DFT results

Ba2SnGeO6 (P4/mmm)
functional: HSE
calculated smallest direct gap: 2.177 eV

TaCo (Cmcm)
functional: HSE
density of states within about 0.2 eV of the Fermi level: 0.232 states/eV per atom
mean Fermi velocity: 3.415 10⁵ m/s
shear modulus (Hill average): 119.9 GPa
Young's modulus (Hill average): 311.1 GPa
Poisson's ratio (Hill average): 0.297
longitudinal speed of sound in a polycrystal: 5.394 km/s

Na2BePbP2 (P3m1), biaxially strained by -2% in the (0001) plane
functional: HSE
volume: 21.2 Å³ per atom

Mg4ZrTiFe2Rh8 (I4/mmm)
functional: PBEsol+DMFT
largest lasting moment of a d shell in the paramagnet: 2.980 μB
largest instantaneous moment of a d shell: 3.106 μB

NbIr2 (P6/mmm)
functional: GGA-PBEsol
bulk modulus: 305 GPa

VPdPt (Pmmn)
functional: r²SCAN
density of states within about 0.4 eV of the Fermi level: 0.734 states/eV per atom
energy relative to the Pmmm order: 1.639 meV/atom

MoO3-II (P21/m), under uniaxial strain of +3% in the [100] direction
functional: LDA
calculated band gap: 2.41 eV
observed: unstrained MoO3 (α, orthorhombic): band gap 3.0 eV (bulk, approximate value)

LuNi2 (Fd-3m), at the lattice parameters of ScNi2
functional: GGA-PBEsol
calculated band gap: 0.00 eV